{"formula": "gallium oxide GaO", "sg": "Aea2, orthorhombic", "xc": "r2SCAN", "bulk modulus [GPa]": 101}